PBE+D3(BJ) run on LiBaTeF [P4/nmm] finished: ΔEf = -2.4 eV per atom
GGA-PBEsol run on La8Se [P-62m] finished: mean atomic volume = 32 A^3/atom
AM05 run on Co2NBr [P3m1] finished: net magnetization = 0.3 μ_B/atom
GGA-PBE run on TaSbO5 [Cmmm] finished: ΔEf = -2.0 eV per atom